Computed values

tetragonal FrIF (space group I4/mmm) was studied in DFT (r2SCAN), where its density equals 5.62 g cm⁻³ and its energy relative to competing phases equals 5 meV per atom.
Within the RPA on formation and cohesion (on PBEsol's orbitals), La3In (space group Pmmn) (remark: from fcc In) is found to have a RPA formation energy of -0.29 eV atom⁻¹.